Simulation summary

Mo11 Ti1(010) surface [Cmmm, #65], thickness t = 13.2 Å; HSE06; density of states N(E) averaged over approximately EF ± 0.2 eV: 0.530 states/eV per atom
Cl6 K2 Nb1(0001) surface [P-3m1, #164], thickness t = 11.3 Å; r2SCAN+SOC; density of states N(E) averaged over approximately EF ± 0.2 eV: 1.077 states/eV per atom
C1 Sb2 Ti6(111) surface [Fm-3m, #225], thickness t = 19.1 Å; SOGGA; density of states N(E) averaged over approximately EF ± 0.2 eV: 1.070 states/eV per atom
La2ScTe2S2 [I4/mmm]; r2SCAN+D3(BJ)-ATM; density of states N(E) averaged over approximately EF ± 0.2 eV: 0.623 states/eV per atom
Ir1 Sc1 Y1 Zn1(110) surface [F-43m, #216], thickness t = 4.7 Å; r2SCAN; density of states N(E) averaged over approximately EF ± 0.2 eV: 0.982 states/eV per atom
HfCu2Si2 [I4/mmm], (100) surface, 7.4 Å film; rev-vdW-DF2; density of states N(E) averaged over approximately EF ± 0.2 eV: 0.532 states/eV per atom
Fe2 Ni3 Pt2 [I4/mmm, #139]; PBEsol; density of states N(E) averaged over approximately EF ± 0.2 eV: 1.234 states/eV per atom; spin polarisation in the vicinity of the Fermi level: -61.73 %; shear modulus (VRH average): 80.25 GPa; isotropic Young's modulus in the Voigt–Reuss–Hill (VRH) scheme: 215.6 GPa; elastic modulus C11: 390.3 GPa; elastic modulus C12: 121.0 GPa
Gd1 Hg1, (110) surface slab, around 13 angstroms thick, outermost gadolinium swapped out for lanthanum; HSE06; density of states N(E) averaged over approximately EF ± 0.2 eV: 0.714 states/eV per atom; spin polarisation in the vicinity of the Fermi level: 5.99 %; largest local spin magnetic moment μ_spin: 7.438 μB
Cs2RbNbOF5 [I4mm], (100) surface, 13.3 Å film; HSE06 (remark: doubtful: the average over energy may be far from the value at the Fermi level itself, and can even change the other way); density of states N(E) averaged over approximately EF ± 0.2 eV: 0.575 states/eV per atom
Au2 Mn1 Zn1 [Fm-3m, #225]; WC; density of states N(E) averaged over approximately EF ± 0.2 eV: 0.442 states/eV per atom; ⟨vF⟩: 8.056 10⁵ m/s; spin polarisation in the vicinity of the Fermi level: -31.50 %; largest local spin magnetic moment μ_spin: 3.862 μB
Cu2 In1 Sn1 [Pmmn, #59]; PBEsol; density of states N(E) averaged over approximately EF ± 0.2 eV: 0.341 states/eV per atom
HfRhAs [Pnma], (010) surface, 7.8 Å film; PBEsol; density of states N(E) averaged over approximately EF ± 0.2 eV: 0.554 states/eV per atom
ordered Ag2Te0.5Se2.5(110) surface [I4/m, #87], thickness t = 6.2 Å; PBEsol; density of states N(E) averaged over approximately EF ± 0.2 eV: 0.595 states/eV per atom
Co1 Cu4, (0001) surface slab, approx. thickness: 10 Å, orientation: {111} (parent cubic basis), substitution: Ru for outermost Cu; r2SCAN; density of states N(E) averaged over approximately EF ± 0.2 eV: 0.907 states/eV per atom; spin polarisation in the vicinity of the Fermi level: -7.93 %; largest local spin magnetic moment μ_spin: 1.935 μB
Ga4 Y1 [Imma, #74]; r2SCAN+SOC (remark: doubtful); density of states N(E) averaged over approximately EF ± 0.2 eV: 0.299 states/eV per atom
As1 La2 Te1(110) surface [P4/mmm, #123], thickness t = 6.3 Å; r2SCAN; density of states N(E) averaged over approximately EF ± 0.2 eV: 0.505 states/eV per atom
Au2 Cu1(001) surface [I4/mmm, #139], thickness t = 16.5 Å; HSE06; density of states N(E) averaged over approximately EF ± 0.2 eV: 0.253 states/eV per atom
La6PS5 [C2/m], (010) surface, 12.4 Å film; PBEsol (remark: doubtful); density of states N(E) averaged over approximately EF ± 0.2 eV: 0.401 states/eV per atom
Al1 Au2 Pd3(010) surface [Cmmm, #65], thickness t = 12.4 Å; r2SCAN+SOC; density of states N(E) averaged over approximately EF ± 0.2 eV: 0.276 states/eV per atom
Pt1 Sc1 Sn1(11-20) surface [P63mc, #186], thickness t = 9.0 Å; HSE12; density of states N(E) averaged over approximately EF ± 0.2 eV: 0.383 states/eV per atom
2H-TaS2, 2D form, 2 layers thick; r2SCAN (remark: doubtful: the average over energy may be far from the value at the Fermi level itself, and can even change the other way); density of states N(E) averaged over approximately EF ± 0.2 eV: 0.758 states/eV per atom
Cr1 Rh2 Te4(110) surface [C2/m, #12], thickness t = 3.8 Å; PBEsol; density of states N(E) averaged over approximately EF ± 0.2 eV: 0.565 states/eV per atom; spin polarisation in the vicinity of the Fermi level: 2.28 %; largest local spin magnetic moment μ_spin: 3.167 μB
CaY5Se6 [C2/m], (010) surface, 18.1 Å film; r2SCAN; density of states N(E) averaged over approximately EF ± 0.2 eV: 0.472 states/eV per atom
Pt8 Sn1(001) surface [I4/mmm, #139], thickness t = 4.0 Å; r2SCAN; density of states N(E) averaged over approximately EF ± 0.2 eV: 1.100 states/eV per atom
Ta4Nb3 [R-3m]; v2-sregTM; density of states N(E) averaged over approximately EF ± 0.2 eV: 1.373 states/eV per atom
Mo4 Nb5 Ru1(101) surface [P4/mmm, #123], thickness t = 12.5 Å; GAM; density of states N(E) averaged over approximately EF ± 0.2 eV: 0.865 states/eV per atom
B1 Rh6 Sc2(111) surface [Fm-3m, #225], thickness t = 18.3 Å; HSEsol; density of states N(E) averaged over approximately EF ± 0.2 eV: 0.546 states/eV per atom
Hg1 Pt1(110) surface [P4/mmm, #123], thickness t = 12.6 Å; SG4 (remark: doubtful); density of states N(E) averaged over approximately EF ± 0.2 eV: 0.372 states/eV per atom
Al1 C1 Ti2(11-20) surface [R3m, #160], thickness t = 6.1 Å; HSE06; density of states N(E) averaged over approximately EF ± 0.2 eV: 0.574 states/eV per atom
Ba2Au [I4/mcm], (100) surface, 7.8 Å film; r2SCAN+rVV10; density of states N(E) averaged over approximately EF ± 0.2 eV: 0.799 states/eV per atom
Cu4 Ni2 Y1, (101) surface slab, slab thickness of about 8 Å, indexed in the ordered cell, Cu atoms nearest the surface replaced with Ag; HSE03; density of states N(E) averaged over approximately EF ± 0.2 eV: 0.385 states/eV per atom
Al1 Pt2 Si1 Zn4, (11-20) surface slab, slab thickness of about 10 Å, indexed in the ordered cell, Pt atoms nearest the surface replaced with Pd; r2SCAN (remark: doubtful); density of states N(E) averaged over approximately EF ± 0.2 eV: 0.290 states/eV per atom